{"compound": "Ca2SnSiO6", "space_group": "C2/m", "method": "rigid-ion Morse (force field)", "shear modulus (VRH average) [GPa]": 92.40, "E_VRH [GPa]": 235.2, "largest normal-mode wavenumber at the simulation cell's Brillouin-zone center [1/cm]": 826.7, "Poisson's ratio (Voigt–Reuss–Hill average)": 0.273, "speed of sound (longitudinal, polycrystalline) [km s⁻¹]": 7.799, "vt (polycrystal) [km s⁻¹]": 4.359}
{"compound": "W₃Ag", "space_group": "Immm, orthorhombic", "method": "GGA-PBEsol", "frequency of the lowest Γ-point optical mode (negative values denote imaginary frequencies) [1/cm]": 86.51}
{"compound": "MnRu2Al5", "space_group": "I4/mmm", "method": "SCAN+rVV10", "density of states within about 0.4 eV of the Fermi energy [states/eV per atom]": 0.337, "spin polarization near the Fermi level [%]": -44.00, "highest spin magnetic moment among all atomic sites [Bohr magnetons]": 2.120}
{"compound": "Rb₂NaMnF₆", "system": "(100) film, ca. 12 Å thick, outermost fluorine exchanged for chlorine", "method": "HSE12", "EA [eV]": 4.26}
{"compound": "In3Al2P5", "space_group": "C2", "method": "GGA-PBEsol", "volume per atom [Å3/atom]": 23.2}
{"compound": "MgCoAs (0 1 0)", "space_group": "Pnma, orthorhombic", "system": "slab thickness = 5.9 Å", "method": "r²SCAN", "surface energy σ [J/m²]": 1.26}
{"compound": "Nb5Mo4", "space_group": "I4/mmm", "system": "(110) surface, 20.4 Å film", "method": "HSEsol", "remark": "doubtful: it includes the strain energy of another functional's geometry", "surface energy σ [J/m²]": 2.89}
{"compound": "TiPd2Sn", "system": "(100) film, about 8 Å thick ({110} on the underlying tetragonal axes)", "method": "HISS", "calculated energy band gap [eV]": 0.00}
{"compound": "Pd₆Ga₈Al (10-11)", "space_group": "R-3, rhombohedral", "system": "slab thickness = 11.7 Å", "method": "BLYP", "remark": "doubtful: it includes the strain energy of another functional's geometry", "surface energy σ [J/m²]": 0.67}
{"compound": "Ni₃In₄ (1 1 0)", "space_group": "C2/m, monoclinic", "system": "slab thickness = 7.8 Å", "method": "r²SCAN", "surface energy σ [J/m²]": 1.14}
{"compound": "ordered CdS₀.₆Te₀.₄", "space_group": "Cm, monoclinic", "method": "HSE", "calculated maximum gap around the Fermi energy [eV]": 0.701, "calculated occupied-unoccupied gap [eV]": 0.701, "observed": "CdS0.6Te0.4 (alloy): optical gap = 1.54 eV (film, direct allowed transition, Tauc plot)"}
{"compound": "CaMgSbI", "space_group": "R-3m, rhombohedral", "system": "sheet, layer number N = 1", "method": "r2SCAN+D3(BJ)-ATM+SOC", "cleavage energy Ecl [J/m²]": 0.15}